Formula	Case	Method	Remark	Result
amorphous oxide with a metal composition of In:Ga:Zn = 3:2:1	O atom (bonded to 3 In and 1 Ga; 2.69 Å from the defect) at an O vacancy holding one H (charge -1; as H on metal; the missing O was bonded to 2 In and 1 Ga; nearest metals In at 1.9 Å, In at 2.1 Å, Ga at 2.4 Å, Ga at 3.3 Å and Ga at 3.4 Å)	LAK on r²SCAN geometries	such values missed their lab check; a learned potential made the glass; it may ionize in a larger cell; metals trap two of the electrons, and in HSE06 such forms are almost never as stable as charge +1	C_Q (e²qQ/h) of ¹⁷O -1.45 MHz
amorphous In-Ga-O with In:Ga = 1:1	O atom (bonded to 1 In and 2 Ga; to 2 In and 2 Ga without the defect; 2.60 Å from the defect) at an O vacancy (charge +2; the missing O was bonded to 3 In and 1 Ga; nearest metals In at 2.1 Å, Ga at 2.2 Å, In at 2.3 Å, In at 2.6 Å and Ga at 3.4 Å)	r2SCAN meta-GGA	such values missed their lab check; a learned potential made the glass	C_Q (e²qQ/h) of ¹⁷O 4.96 MHz; ηQ 0.56
amorphous oxide with a metal composition of In:Ga:Zn = 1:4:1	O atom (bonded to 1 In, 1 Ga and 1 Zn; 2.82 Å from the defect) at interstitial H (charge -1; as H on metal; nearest metals Zn at 1.7 Å, In at 1.8 Å, Ga at 2.8 Å, Ga at 2.9 Å and Ga at 3.4 Å)	HSE06 on r²SCAN geometries	such values missed their lab check; a learned potential made the glass; usually not the lowest form at this charge	C_Q (e²qQ/h) of ¹⁷O 3.77 MHz
amorphous In-Zn-O with In:Zn = 1:2	O atom (bonded to 2 In and 1 Zn; 2.85 Å from the defect) at an O vacancy (charge 0; the missing O was bonded to 3 In and 2 Zn; nearest metals Zn at 1.6 Å, In at 1.9 Å, In at 2.4 Å, Zn at 2.4 Å and In at 2.7 Å)	r2SCAN meta-GGA	such values missed their lab check; a learned potential made the glass; includes a lasting rearrangement of the glass	C_Q (e²qQ/h) of ¹⁷O -3.34 MHz; ηQ 0.78
amorphous In-Ga-O with In:Ga = 1:5	O atom (bonded to 1 In and 2 Ga at 1.84 to 2.14 Å) (the lower in coupling of 2 such), non-defective cell, melt-quench realization 3	r2SCAN meta-GGA	such values missed their lab check; a learned potential made the glass	C_Q (e²qQ/h) of ¹⁷O 4.52 MHz; ηQ 0.54
amorphous Ga-Zn-O with Ga:Zn = 5:1	O atom (bonded to 2 Ga and 1 Zn; 2.67 Å from the defect) at an O vacancy holding one H (charge +1; as H on metal; the missing O was bonded to 3 Ga; nearest metals Ga at 1.6 Å, Ga at 1.9 Å, Ga at 2.3 Å, Ga at 3.2 Å and Ga at 3.6 Å)	r2SCAN meta-GGA	such values missed their lab check; a learned potential made the glass; includes a lasting rearrangement of the glass	C_Q (e²qQ/h) of ¹⁷O 5.27 MHz; ηQ 0.68
amorphous In-Ga-O with In:Ga = 2:1	O atom (bonded to 2 In and 1 Ga; 3.88 Å from the defect) at an O vacancy holding two H (charge +2; as one H on metal and a hydroxyl; the missing O was bonded to 1 In and 2 Ga; nearest metals Ga at 1.8 Å, Ga at 2.0 Å, In at 2.6 Å, In at 3.3 Å and In at 3.3 Å)	HSE06 on r²SCAN geometries	such values missed their lab check; a learned potential made the glass; includes a lasting rearrangement of the glass	C_Q (e²qQ/h) of ¹⁷O 6.23 MHz
amorphous Ga-Zn-O with Ga:Zn = 1:1	O atom (of a hydroxyl; neighbours Ga at 2.05 Å (which has 3 O), Zn at 2.08 Å (4 O), Ga at 2.15 Å (5 O); H at 0.967 Å; 0.97 Å from the defect) at interstitial H (charge -1; as a hydroxyl; nearest metals Ga at 2.5 Å, Ga at 2.6 Å, Zn at 2.6 Å, Zn at 2.9 Å and Zn at 3.4 Å)	LAK on r²SCAN geometries	such values missed their lab check; a learned potential made the glass; metals trap two of the electrons; includes a lasting rearrangement of the glass	C_Q (e²qQ/h) of ¹⁷O -6.92 MHz; ηQ 0.18
amorphous In2O3	O atom (bonded to 4 In; 3.45 Å from the defect) at an O vacancy with one H 3.3 Å away (charge -1; as H on metal; the missing O was bonded to 3 In; the metals nearest to the vacant site are In at 1.4 Å, In at 1.9 Å, In at 2.3 Å, In at 3.1 Å and In at 3.8 Å)	r2SCAN meta-GGA	such values missed their lab check; a learned potential made the glass; metals trap two of the electrons, and in HSE06 such forms are almost never as stable as charge +1	C_Q (e²qQ/h) of ¹⁷O 3.67 MHz; ηQ 0.60
amorphous oxide with a metal composition of In:Ga:Zn = 1:3:2	O atom (of a hydroxyl; neighbours Ga at 1.96 Å (which has 3 O), Zn at 2.01 Å (5 O), Zn at 2.20 Å (4 O); H at 1.000 Å; 1.0 Å from the defect) at an O vacancy holding two H (charge +2; as one H on metal and a hydroxyl; the missing O was bonded to 2 Ga and 2 Zn; nearest metals Zn at 1.5 Å, Ga at 1.9 Å, Zn at 2.2 Å, Ga at 2.3 Å and Ga at 3.3 Å)	HSE06 on r²SCAN geometries	such values missed their lab check; a learned potential made the glass	C_Q (e²qQ/h) of ¹⁷O -3.54 MHz; ηQ 0.85
amorphous In-Zn-O with In:Zn = 5:1	O atom (bonded to 4 In; 2.41 Å from the defect) at interstitial H (charge -1; as H on metal; nearest metals In at 1.9 Å, In at 2.0 Å, In at 2.9 Å, Zn at 3.1 Å and Zn at 3.4 Å)	HSE06 on r²SCAN geometries	such values missed their lab check; a learned potential made the glass; usually not the lowest form at this charge; the sign means little, as η is near 1	C_Q (e²qQ/h) of ¹⁷O 0.90 MHz
amorphous InGaZnO4 of low density (5.53 g/cm³)	O atom (neighbours Ga at 1.93 Å (which has 4 O), Zn at 2.01 Å (4 O), Zn at 2.08 Å (4 O), In at 2.18 Å (5 O); 2.56 Å from the defect) at an O vacancy holding two H (charge 0; as two H on metals; the missing O was bonded to 3 In and 1 Ga; nearest metals Ga at 1.9 Å, In at 2.3 Å, In at 2.4 Å, In at 2.8 Å and Zn at 3.3 Å)	HSE06 on r²SCAN geometries	such values missed their lab check; a learned potential made the glass; includes a lasting rearrangement of the glass; the sign means little, as η is near 1	C_Q (e²qQ/h) of ¹⁷O -2.36 MHz; ηQ 0.95
amorphous Ga-Zn-O with Ga:Zn = 2:1	O atom (bonded to 2 Ga and 1 Zn; 3.96 Å from the defect) at an O vacancy with one H 2.0 Å away (charge -1; as H on metal; the missing O was bonded to 2 Ga and 2 Zn; the metals nearest to the vacant site are Ga at 1.5 Å, Zn at 1.6 Å, Ga at 2.0 Å, Zn at 2.7 Å and Zn at 2.8 Å)	HSE06 on r²SCAN geometries	such values missed their lab check; a learned potential made the glass; metals trap two of the electrons	C_Q (e²qQ/h) of ¹⁷O 5.39 MHz
amorphous Ga-Zn-O with Ga:Zn = 1:5	O atom (bonded to 1 Ga and 3 Zn; 3.15 Å from the defect) at an O vacancy (charge 0; the missing O was bonded to 4 Zn; nearest metals Zn at 1.6 Å, Zn at 1.7 Å, Zn at 1.9 Å, Zn at 2.4 Å and Zn at 3.1 Å)	r2SCAN meta-GGA	such values missed their lab check; a learned potential made the glass; the sign means little, as η is near 1	C_Q (e²qQ/h) of ¹⁷O -2.43 MHz; ηQ 0.91
amorphous In-Zn-O with In:Zn = 2:1	O atom (bonded to 4 In; 3.12 Å from the defect) at an O vacancy holding one H (charge +1; as H on metal; the missing O was bonded to 3 In and 1 Zn; nearest metals Zn at 2.0 Å, In at 2.1 Å, In at 2.2 Å, In at 2.8 Å and In at 3.5 Å)	HSE06 on r²SCAN geometries	such values missed their lab check; a learned potential made the glass	C_Q (e²qQ/h) of ¹⁷O 3.90 MHz
amorphous In-Ga-Zn oxide (In:Ga:Zn = 5:1:6)	O atom (bonded to 3 In and 1 Zn; 2.86 Å from the defect) at an O vacancy with one H 2.7 Å away (charge -1; as H on metal; the missing O was bonded to 1 In and 3 Zn; the metals nearest to the vacant site are Zn at 1.6 Å, Zn at 1.8 Å, In at 2.0 Å, Zn at 2.2 Å and Zn at 3.1 Å)	HSE06 on r²SCAN geometries	such values missed their lab check; a learned potential made the glass; it may ionize in a larger cell; metals trap two of the electrons, and in HSE06 such forms are almost never as stable as charge +1; the sign means little, as η is near 1	C_Q (e²qQ/h) of ¹⁷O 1.46 MHz
amorphous oxide with a metal composition of In:Ga:Zn = 2:1:2	O atom (bonded to 2 In and 2 Zn at 1.93 to 2.25 Å), non-defective cell, melt-quench realization 6	r2SCAN meta-GGA	such values missed their lab check; a learned potential made the glass	C_Q (e²qQ/h) of ¹⁷O 2.07 MHz; ηQ 0.17
amorphous Ga2O3	O atom (bonded to 3 Ga; 2.92 Å from the defect) at an O vacancy (charge 0; the missing O was bonded to 4 Ga; nearest metals Ga at 2.0 Å, Ga at 2.1 Å, Ga at 2.3 Å, Ga at 2.3 Å and Ga at 3.1 Å)	r2SCAN meta-GGA	such values missed their lab check; a learned potential made the glass	C_Q (e²qQ/h) of ¹⁷O 5.83 MHz; ηQ 0.30
amorphous oxide with a metal composition of In:Ga:Zn = 1:3:6	O atom (bonded to 2 Ga and 1 Zn; 3.17 Å from the defect) at interstitial H (charge -1; as H on metal; nearest metals Zn at 1.7 Å, Ga at 1.9 Å, Ga at 2.8 Å, In at 2.8 Å and Zn at 2.9 Å)	LAK on r²SCAN geometries	such values missed their lab check; a learned potential made the glass; usually not the lowest form at this charge	C_Q (e²qQ/h) of ¹⁷O 4.93 MHz
amorphous Ga-Zn-O with Ga:Zn = 1:2	O atom (bonded to 1 Ga and 3 Zn; 3.46 Å from the defect) (the lower in coupling of 2 such) at an O vacancy holding two H (charge +2; as one H on metal and a hydroxyl; the missing O was bonded to 2 Ga and 1 Zn; nearest metals Ga at 1.9 Å, Ga at 1.9 Å, Ga at 2.9 Å, Zn at 3.0 Å and Zn at 3.3 Å)	LAK on r²SCAN geometries	such values missed their lab check; a learned potential made the glass	C_Q (e²qQ/h) of ¹⁷O -3.08 MHz
amorphous In-Zn oxide (In:Zn = 1:5)	O atom (bonded to 1 In and 3 Zn; 3.21 Å from the defect) at an O vacancy (charge +2; the missing O was bonded to 4 Zn; nearest metals Zn at 1.7 Å, Zn at 2.4 Å, Zn at 2.7 Å, Zn at 2.9 Å and In at 3.1 Å)	HSE06 on r²SCAN geometries	such values missed their lab check; a learned potential made the glass; includes a lasting rearrangement of the glass	C_Q (e²qQ/h) of ¹⁷O 2.66 MHz
amorphous oxide with a metal composition of In:Ga:Zn = 1:1:4	O atom (neighbours Ga at 1.91 Å (which has 4 O), Ga at 1.98 Å (4 O), Zn at 2.03 Å (4 O), In at 2.29 Å (5 O); 3.05 Å from the defect) at an O vacancy (charge +2; the missing O was bonded to 2 In and 2 Zn; nearest metals Zn at 2.2 Å, Zn at 2.2 Å, Ga at 2.7 Å, In at 2.8 Å and In at 2.9 Å)	HSE06 on r²SCAN geometries	such values missed their lab check; a learned potential made the glass; the sign means little, as η is near 1	C_Q (e²qQ/h) of ¹⁷O -2.32 MHz; ηQ 0.93
amorphous In-Ga-O with In:Ga = 3:1	O atom (bonded to 2 In and 2 Ga; 3.67 Å from the defect) at interstitial H (charge +1; as a hydroxyl; nearest metals Ga at 2.5 Å, In at 2.6 Å, In at 2.9 Å, In at 3.0 Å and In at 3.1 Å)	LAK on r²SCAN geometries	such values missed their lab check; a learned potential made the glass	C_Q (e²qQ/h) of ¹⁷O -2.68 MHz
amorphous In-Ga-O with In:Ga = 1:2	O atom (bonded to 1 In and 3 Ga at 1.86 to 2.34 Å), non-defective cell, melt-quench realization 6	r2SCAN meta-GGA	such values missed their lab check; a learned potential made the glass; the sign means little, as η is near 1	C_Q (e²qQ/h) of ¹⁷O -3.40 MHz; ηQ 0.90